First-principles data

Task: estimate the r2SCAN+rVV10 result for polar orthorhombic (Pca21) ZrO2 with Ge on 6.25% of the cation sites ((111) film at -2% biaxial strain, one quasi-random Zr30Ge2O64 cell, uniform polarization reversal through the tetragonal structure) (remark: not checked against measurements; the path passes a structure below both polar states).
Answer: ferroelectric switching barrier 3.8 meV per formula unit

Task: estimate the r2SCAN ΔSCF result for the Zn_Ti defect in rutile (TiO2) (charge 0, atom: Zn with 5 O at 1.97 to 2.04 Å, part of the defect) (remark: such values missed their lab check, which had only other elements).
Answer: Zn 2p core-level shift with respect to Zn_Ti in the -2 charge state 0.35 eV, initial-state contribution to the Zn 2p core-level shift relative to substitutional Zn on the Ti site in charge state -2 0.49 eV and final-state relaxation contribution to the Zn 2p BE shift (reference: Zn on the Ti sublattice at charge -2) -0.14 eV

Task: estimate the PBEsol result for the Ru_Ni defect in B2 NiAl in Pm-3m (remark: not checked against measurements).
Answer: change in defect formation energy at -1.5% volumetric strain under hydrostatic deformation 60 meV, change in defect formation energy at +1.5% volumetric strain under hydrostatic deformation -56 meV, change in defect formation energy at -2% biaxial strain in the (001) plane 65 meV, change in defect formation energy at +2% biaxial strain in the (001) plane -54 meV, change in defect formation energy at -1% strain under uniaxial stress along [100] 9 meV and change in defect formation energy at +1% strain under uniaxial stress along [100] -7 meV

Q: What does r2SCAN with semicore states give for a Zn atom (bonded to 4 O at 1.92 to 2.05 Å) in amorphous In-Zn mixed oxide with a molar In-to-Zn ratio of 2:1 (defect-free, quenched sample 1) (remark: such values missed their lab check; a learned potential made the glass)?
A: The ⁶⁷Zn NMR quadrupolar coupling parameter C_Q is -19.1 MHz.